DFT results

ThCr2Si2-type YIr2Si2, at the r2SCAN equilibrium geometry by r²SCAN → ρ₀λ product along a (constant mean free path approximation) 21.1 ×10⁻¹⁶ Ω m², (ρ₀λ)_c, constant mean free path 12.0 ×10⁻¹⁶ Ω m², ratio λ/⟨σ⟩ of mean free path to direction-averaged conductivity (constant λ) 16.9 ×10⁻¹⁶ Ω m²
CH2 adsorbed on Si-terminated ZrSi2(021) (axes c < a < b) by rev-vdW-DF2 → shortest C-Si distance (adsorbate C, surface Si) 1.83 Å, shortest C-Zr distance (adsorbate C, surface Zr) 2.36 Å, C–H bond distance in the adsorbate 1.10 Å
non-crystalline SiO2 with 4.1 surface OH groups per square nanometer, reaction O-H* + Ge2H6 → O-GeH2(GeH3)* + H2, A = 1.45 nm² per cell by optB88-vdW//r2SCAN+rVV10 (remark: not checked against measurements; one patch of a glass that a learned potential made; the slab has a lower form) → reaction energy from the separated reactants to the adsorbed products -0.60 eV, energy of the separated products relative to the separated reactants -0.57 eV, desorption energy E_des of the gas-phase product 0.03 eV
amorphous InGaZnO_x (In/Ga/Zn molar ratio 1/3/2), Zn atom (neighbours O at 1.92, 1.95, 1.98 and 2.01 Å; nearest metal Ga at 3.01 Å; 3.26 Å from the defect) at an O vacancy (charge +2; the missing O was bonded to 1 In, 1 Ga and 1 Zn; nearest metals Zn at 2.4 Å, In at 2.5 Å, Ga at 2.8 Å, Zn at 3.1 Å and Zn at 3.3 Å) by LAK ΔSCF on r2SCAN geometries (remark: not checked against measurements; a learned potential made the glass; without the cell's charged background, about 0.2 eV higher per unit of positive charge) → Zn 2p binding energy relative to the average for zinc in the defect-free film -0.59 eV
bcc Mo(110) surface with randomly deposited F at a coverage of 8.0 atoms/nm² after annealing, mean over 2 configurations, 112 Å² surface unit cell by r2SCAN + Boltzmann transport (remark: this method missed its lab check) → drift-momentum loss fraction 1 − p on electron scattering (specular = 0) 0.564, one surface's contribution to (ρ − ρ0)d in a thick film, averaged over all current directions 5.94 μΩ cm nm, Δρ·d per surface, thick-film limit, I ∥ [001] 6.79 μΩ cm nm, Δρ·d per surface, thick-film limit, I ∥ [1-10] 5.09 μΩ cm nm
reaction Ru(C2H4)Cp(CO)2* → RuCp(CO)2* + C2H4* on Ru(0001) by RPBE//rev-vdW-DF2 (remark: this method puts whole depositions too far uphill) → energy of reaction with all species adsorbed separately -0.37 eV
cubic titanium nitride (Fm-3m), oxygen trapped by the nitrogen vacancy by RPBE on rescaled r2SCAN geometries (remark: not checked against measurements) → log10 of the vacancy-to-host-atom ratio at which half of the oxygen is trapped at 100 °C -83.3, log10 of the vacancy-to-host-atom ratio at which half of the oxygen is trapped at 400 °C -46.5, log10 of the vacancy-to-host-atom ratio at which half of the oxygen is trapped at 800 °C -29.4
clean Si0.5Ge0.5(001)-2×1, band of the antisymmetric As-H stretch of AsH2 bonded to Si (one mode per cell) at the reacting site after the step AsH3(g) → AsH2* + H* (at the two atoms of one dimer (bare Si and bare Si)), in-plane cell area of 2.5 nm² by GGA-PBEsol (remark: the product may have lower forms) → ⟨d⟩ of the stretching bonds 1.536 Å
reaction 3 Ir(acac)3(g) + 5 SiH3CH3(g) → Ir3Si5(s) + 9 CH3CHCH2(g) + 9 CH2CO(g) + 1/4 C2H4(g) + 9/2 CO2(g) + 10 H2(g), acac: acetylacetonate by rev-vdW-DF2 (remark: this method missed its lab check, putting depositions too far uphill) → ΔE_rxn (electronic) 10.88 eV, thermodynamic driving force as ΔG of reaction at 200 °C, each gas at 1 bar -9.52 eV, thermodynamic driving force as ΔG of reaction at 300 °C, each gas at 1 bar -13.27 eV, thermodynamic driving force as ΔG of reaction at 400 °C, each gas at 1 bar -17.01 eV
reaction of [BF2(OH)-OH]⁻ with HF in water that breaks the B-O bond of the anion, dissociative reaction path, 1 M etchant, 3 added explicit waters by ωB97M-V/SMD//B3LYP-D4 (remark: this method missed its lab check; no saddle was found, so a constrained structure stands in for it) → Gibbs energy of the first transition state relative to the separated reactants (B-O breaks, 25 °C) 54.3 kJ/mol, ΔG‡(TS2) with respect to the separated reactants for B–F bond formation at 25 °C 62.0 kJ mol⁻¹
Mo/o-Hf0.5Zr0.5O2/Mo stack in short circuit ((001)-oriented Pca2_1 film, (110)-oriented metal), 8-cation-layer ordered-alloy film, bcc-Mo electrodes strained to the film lattice, monodomain, sharp interfaces, P relative to cubic fluorite, topmost cation layer fully substituted with Y, 1/2 O vacancies at the top interface per cation in that layer, P pointing away from the top electrode by PBEsol on r2SCAN+rVV10 geometries (remark: not checked against measurements) → out-of-plane electric field E_film (negative if opposed to the polarization P) -8.9 MV/cm
gas-phase reaction B(iPr)Cl2 → BHCl2 + propene by ωB97M(2)//PBE0-D3(BJ) (remark: not checked against measurements) → 298 K reaction enthalpy 131.5 kJ mol⁻¹
amorphous In-Ga-Zn oxide (In:Ga:Zn = 2:1:1), O atom (bonded to 1 In, 1 Ga and 2 Zn; 3.45 Å from the defect) at an O vacancy holding one H (charge +1; as H on metal; the missing O was bonded to 3 In and 1 Zn; nearest metals In at 1.9 Å, In at 2.5 Å, Zn at 2.6 Å, In at 2.7 Å and In at 3.3 Å) by r²SCAN (remark: not checked against measurements; a learned potential made the glass; includes a lasting rearrangement of the glass; without the cell's charged background, about 0.2 eV higher per unit of positive charge; with the core hole its sign may differ) → initial-state ΔBE(O 1s) vs. the O mean in the defect-free film -0.19 eV, O 1s binding energy shift in the initial-state approximation, relative to the same atom without the defect -0.09 eV
the reaction CH3CH(CH3)OH* → CH3C(CH3)OH* + H* on Co(0001) by optB88-vdW//rev-vdW-DF2 (remark: not checked against measurements) → energy of reaction with all species adsorbed separately 0.32 eV
Al(C2H5)Br2* dissociation to Al(C2H5)Br* + Br* on the (110) face of the γ phase of TiAl, Al-terminated by harmonic transition-state theory on RPBE//rev-vdW-DF2 → base-10 logarithm of the forward reaction rate constant in s⁻¹ at 200 °C 11.5, base-10 logarithm of the forward reaction rate constant in s⁻¹ at 300 °C 11.7, base-10 logarithm of the forward reaction rate constant in s⁻¹ at 400 °C 11.8, log10 of the reverse rate constant in s⁻¹ at 300 °C, per site at unit coverages 11.2, reactive sticking coefficient at 300 °C (log10) 0.0
the first intermediate in the aqueous cleavage of the Ge-H bond of Ge(SiH3)(OH)2-H (a cluster model of SiGe) by F⁻, 3 further explicit waters, etchant at 1 mol/L, associative path; at this point: adduct by ωB97M-V/SMD//B3LYP-D4 → Wiberg bond index (WBI) for the Ge-H bond to the departing group 0.90, central Ge atomic charge (IAO) 1.03 e, IAO partial charge of the leaving hydrogen atom -0.13 e, Wiberg bond index of the newly formed Ge–F bond 0.27
polar orthorhombic (Pca21) Hf0.5Zr0.5O2 with La on 6.25% of the cation sites and compensating vacancies on 1.56% of the O sites, (001) film at -2% biaxial strain, one quasi-random Hf15Zr15La2O63 cell, uniform polarization reversal with the polar and spacer layers swapping roles by r2SCAN+rVV10 → average anion displacement during polarization switching, measured against the cations 0.573 Å, effective charge per anion over the polarisation reversal path -2.03 e
beta-Si3N4 (P63/m), As on Si's site, charge +1, no free-carrier scattering, 1e20 defects/cm³ by r2SCAN + T-matrix and Boltzmann transport (remark: this method missed its lab check on dopants that give free carriers; the defect's scattering is probably a little low; this method makes the pure crystal's conductivity far too high) → phonon thermal conductivity normal to the c-axis at 300 K 88.7 W/mK, κL ∥ c at 300 K 167 W/mK
monoclinic IGZO (P2/m), Hg on the Ga site, ordered cations, spin moment of 1 μB in the 0 charge state and 0 μB in the -1 charge state by HISS (remark: such values missed their lab check) → vertical transition energy for radiative electron capture, initial charge state 0 1.55 eV, optical ionization energy (vertical) for electron detrapping from charge -1 3.41 eV, vertical emission energy for radiative hole capture at charge state -1 0.63 eV, vertical optical transition energy for hole ionization at q = 0 2.49 eV
cubic gold (Fm-3m), pure shear stress on the (001) plane in the [110] direction by RPBE (remark: not checked against measurements; in r2SCAN an instability sets in before the peak) → engineering shear strain at peak shear stress 14 %
S substituting for Al at the Σ9 (221)[1-10] symmetric tilt grain boundary in CsCl-type NiAl, one solute atom per 0.74 nm² by RPBE (remark: not checked against measurements) → solute segregation energy to the energetically preferred site from a substitutional site in bulk NiAl (negative if bound) -1.36 eV
ZrBi2 (Pnnm), axes c < a < b by r²SCAN (remark: without dispersion, so weakly bound layers or chains may lie too far apart) → unit-cell parameter a 10.357 Å, lattice parameter b 15.617 Å, c-axis lattice parameter 4.047 Å
gaseous ZrMe, name: methylzirconium by ωB97M-V//ωB97X-D3(BJ) (remark: a ground state's spin is unsure) → cation energy change on optimisation from the neutral molecule's geometry -0.01 eV, energy of the optimised anion relative to the vertically formed anion -0.05 eV
W (110), bare, reaction Zr(NMe2)4 → C8H23N4Zr* + H* (by C-H scission; Zr(NMe2)4 = tetrakis(dimethylamido)zirconium), A = 1.13 nm² per cell by optB88-vdW//r2SCAN+rVV10 (remark: not checked against measurements) → E(adsorbed products) − E(separated reactants), with the surface annealed -4.19 eV